{"formula": "Hf2NiCu3Al2", "sg": "P3m1", "case": "(11-20) surface, 4.1 Å film", "xc": "DFT (r2SCAN)", "avg. NN distance rNN [Å]": 2.536, "distance between the top and bottom atomic planes of the slab [Å]": 2.512, "shortest interatomic contact [Å]": 2.436}
{"formula": "orthorhombic gallium(III) sulfide (Ga₂S₃)", "sg": "Cmc2₁", "case": "sheet, 2 monolayers", "xc": "HSE06+D3", "avg. NN distance rNN [Å]": 2.284, "thickness between the outermost atoms [Å]": 16.25, "mean interlayer distance [Å]": 9.445}
{"formula": "monoclinic Pb₃Sn₂S₂Te₃", "sg": "Cm", "case": "(010) surface plane, film thickness 4.4 Å", "xc": "DFT (PBEsol)", "avg. NN distance rNN [Å]": 2.771, "distance between the top and bottom atomic planes of the slab [Å]": 2.261, "shortest interatomic contact [Å]": 2.602}
{"formula": "tetragonal Rh₄PtGa₅", "sg": "P4/mmm", "case": "(110) surface plane, film thickness 8.3 Å", "xc": "DFT (r2SCAN)", "avg. NN distance rNN [Å]": 2.569, "distance between the top and bottom atomic planes of the slab [Å]": 6.497, "shortest interatomic contact [Å]": 2.509}
{"formula": "trigonal RbCoBiCl₆", "sg": "P312", "case": "(112̄0) surface plane, film thickness 13.4 Å", "xc": "hybrid DFT (HSE06)", "avg. NN distance rNN [Å]": 2.515, "distance between the top and bottom atomic planes of the slab [Å]": 12.92, "shortest interatomic contact [Å]": 2.208}
{"formula": "Mg₃Hf₂TiN₆", "case": "(100) film, slab thickness of about 13 Å, indexed in the ordered cell, Mg atoms nearest the surface replaced with Mn", "xc": "DFT (PBEsol)", "avg. NN distance rNN [Å]": 2.120, "thickness between the outermost atoms [Å]": 10.94, "nearest-neighbor distance between a substituted site and the rest of the film [Å]": 2.069}
{"formula": "monoclinic PbCuF₄", "sg": "C2/m", "case": "(010) surface plane, film thickness 8.6 Å", "xc": "DFT (PBEsol)", "avg. NN distance rNN [Å]": 1.981, "distance between the top and bottom atomic planes of the slab [Å]": 7.958, "shortest interatomic contact [Å]": 1.861}
{"formula": "TaRh2", "sg": "Cmmm", "case": "(010) surface, 17.9 Å film", "xc": "DFT (r2SCAN)", "avg. NN distance rNN [Å]": 2.682, "distance between the top and bottom atomic planes of the slab [Å]": 15.91, "shortest interatomic contact [Å]": 2.630}